{"compound": "Pd2Mg3", "space_group": "P-3m1", "method": "PBE", "DOS within ~0.2 eV of EF [states/eV per atom]": 0.377}
{"compound": "Br3 Li2", "space_group": "R-3c, no. 167", "system": "at 4 GPa", "method": "LDA", "DOS within ~0.2 eV of EF [states/eV per atom]": 0.913}
{"compound": "Cu1 H2 Li1", "space_group": "P4/mmm, no. 123", "method": "PBE", "DOS within ~0.2 eV of EF [states/eV per atom]": 0.065}
{"compound": "Sb1 Te4", "space_group": "P4/mcc, no. 124", "method": "optB88-vdW", "remark": "doubtful", "DOS within ~0.2 eV of EF [states/eV per atom]": 0.475}